Calculated properties

- RuCuAl2 (space group Cmme): DFT-PBEsol N(E) within ~0.2 eV of EF 0.482 states/eV per atom
- TaNb2C3 (space group Immm, no. 71), (001) surface, 4.8-Å-thick slab: DFT-PBEsol N(E) within ~0.2 eV of EF 0.600 states/eV per atom
- ScAuGe (space group P4/nmm), (100) surface, 4.8 Å film: DFT-PBEsol N(E) within ~0.2 eV of EF 0.660 states/eV per atom
- bcc iron (space group Im-3m, no. 229), (001) surface, 4.2-Å-thick slab: DFT-PBEsol N(E) within ~0.2 eV of EF 1.203 states/eV per atom, electron spin polarization in an energy window around EF -63.47 %, max. atomic spin moment ms 2.854 Bohr magnetons
- LiNiCdIn (space group F-43m), (110) surface, 4.5 Å film: PW91 N(E) within ~0.2 eV of EF 0.638 states/eV per atom
- ordered W0.8Mo0.2 (space group R-3m, no. 166), (0001) surface, 4.6-Å-thick slab: PW91 (remark: doubtful) N(E) within ~0.2 eV of EF 0.714 states/eV per atom
- cobalt ditelluride (space group P-3m1, no. 164), free-standing 2D crystal, 2 ML: rev-vdW-DF2 N(E) within ~0.2 eV of EF 0.575 states/eV per atom
- Li2GaPTe (space group P4/mmm): DFT-PBEsol N(E) within ~0.2 eV of EF 0.255 states/eV per atom
- FePtGa2 (space group P4/mmm), (110) surface, 8.4 Å film: DFT (LDA) (remark: doubtful) N(E) within ~0.2 eV of EF 0.853 states/eV per atom
- B2 AgCd, (110) surface, 4.7-Å-thick slab: r2SCAN+D3(BJ) (remark: doubtful) N(E) within ~0.2 eV of EF 0.467 states/eV per atom
- hcp manganese metal, (0001) surface, 12.0-Å-thick slab: DFT (LDA) (remark: doubtful) N(E) within ~0.2 eV of EF 1.067 states/eV per atom
- rock-salt titanium mononitride (space group Fm-3m, no. 225), (001) surface, 10.5-Å-thick slab: WC N(E) within ~0.2 eV of EF 0.411 states/eV per atom
- LuNi4P2 (space group P42/mnm, no. 136), (001) surface, 8.9-Å-thick slab: DFT-PBEsol N(E) within ~0.2 eV of EF 0.734 states/eV per atom
- FeB-type YNi (space group Pnma, no. 62), (010) surface, 4.1-Å-thick slab: DFT-PBE (remark: doubtful) N(E) within ~0.2 eV of EF 0.492 states/eV per atom
- ordered Zr0.5Ti0.5Ge (space group Amm2, no. 38), (010) surface, 7.7-Å-thick slab: DFT-r2SCAN N(E) within ~0.2 eV of EF 0.697 states/eV per atom
- WC-type MoN (space group P-6m2), (11-20) surface, 5.7 Å film: DFT-PBE N(E) within ~0.2 eV of EF 0.473 states/eV per atom